Simulation summary

formula, space group, method, r2SCAN-calculated K_Reuss at 300 K [GPa], measured
YAl2C2 (yttrium aluminum carbide), #164, "r2SCAN, Reuss's bound at 300 K", 151, -
antifluorite sodium sulfide, #225, "r2SCAN, Reuss's bound at 300 K", 28, "bulk modulus = 49.4 GPa (antifluorite, isothermal, literature value used as model input)"
Na24BeTe7F12, #38, "r2SCAN, Reuss's bound at 300 K", 30.4, -
PrNi2As2 (praseodymium nickel arsenide), #129, "r2SCAN, Reuss's bound at 300 K", 119.9, -